Calculated properties

r2SCAN+rVV10 predicts that In4SbTe3 (space group Pm-3m) has a volumetric mass density of 6.86 g/cm³, an energy relative to competing phases of 48 meV atom⁻¹, a cohesive energy of 2.92 eV/atom and a N(E_F) of 0.32 per eV per atom.
r2SCAN+U predicts that O8 W3 Zr1 (space group Pm3̄m) (temperature: 300) (remark: without scattering by spins) has a lattice thermal conductivity along the most conductive direction at 300 K (BTE, r2SCAN+U) of 22.97 W m⁻¹ K⁻¹, a r2SCAN+U BTE mean phonon thermal conductivity at 300 K neglecting phonon-isotope scattering of 23.16 W m⁻¹ K⁻¹, an a-axis lattice thermal conductivity κ_lat at 300 K (r2SCAN+U, phonon BTE) of 22.97 W m⁻¹ K⁻¹, a κ_lat,b (300 K, BTE, r²SCAN+U) of 22.97 W m⁻¹ K⁻¹ and a κ_ph ∥ c (300 K, BTE, r2SCAN with Hubbard U) of 22.97 W m⁻¹ K⁻¹.